Calculated properties

| formula | symmetry | theory | calculated bandgap [eV] |
|---|---|---|---|
| triclinic TlHg$_{2}$MnCl$_{8}$ (thallium mercury manganese chloride) | P$\bar{1}$ | HSE06 | 2.26 |